Crystal; System; Method; Remark; Result
clean InN(0001) 2x2, In adatom model; "reaction SiH4(g) → SiH3* + H* (dissociative adsorption; SiH3 goes to the In adatom and H to the In rest atom) at an adatom and the nearest rest atom (bare In and bare In), 1.30 nm² supercell"; transition-state theory on HSE06-D3(BJ)//r2SCAN+rVV10; "r2SCAN+rVV10 missed its lab check on barriers; other bonds change too"; "log10 of the reaction rate per free site in s⁻¹ from the gas at 1 Torr and 550 °C 4.8; log10 of the reaction rate per free site in s⁻¹ from the gas at 1 Torr and 700 °C 4.5; log k (base 10, s⁻¹) referenced to the adsorbed state, T = 400 °C 10.3; log k (base 10, s⁻¹) referenced to the adsorbed state, T = 550 °C 10.4; log k (base 10, s⁻¹) referenced to the adsorbed state, T = 700 °C 10.4"
low-density amorphous InGaZnO4 (5.24 g/cm³); "In atom (neighbours O at 2.13, 2.14, 2.15 and 2.33 Å; nearest metal Ga at 3.05 Å; 3.02 Å from the defect) with the most spin in its sphere at an O vacancy holding two H (charge +1; as one H on metal and a hydroxyl; the missing O was bonded to 1 In, 1 Ga and 1 Zn; nearest metals Ga at 1.7 Å, Zn at 2.0 Å, Zn at 2.9 Å, In at 3.0 Å and In at 3.6 Å)"; r2SCAN; a learned potential made the glass; "s-orbital spin population in the atom's PAW sphere 0.156 electrons; p-projected spin density integrated over the atomic PAW sphere 0.061 electrons; nd↑ − nd↓ in the atom's PAW sphere 0.001 electrons"
bond scission of adsorbed CHCHCHO that gives CHCHCH* and O* on copper (111); -; harmonic transition-state theory on optB88-vdW//rev-vdW-DF2; the same calculation in rev-vdW-DF2 missed its lab check on barriers; "base-10 logarithm of the forward reaction rate constant in s⁻¹ at 200 °C -3.7; base-10 logarithm of the forward reaction rate constant in s⁻¹ at 300 °C -0.9; base-10 logarithm of the forward reaction rate constant in s⁻¹ at 400 °C 1.1; log10 kb (s⁻¹ per site, unit coverages) at 300 °C 5.8"
loss of one Cl atom from adsorbed Al(C2H5)Cl2 to the Al/Sc-terminated Al3Sc(111) surface, leaving Al(C2H5)Cl* and Cl*; -; optB88-vdW//rev-vdW-DF2; the same calculation in rev-vdW-DF2 missed its lab check; "activation barrier relative to the adsorbed reactant 0.09 eV; transition-state energy referenced to the vapor-phase reactant -1.77 eV"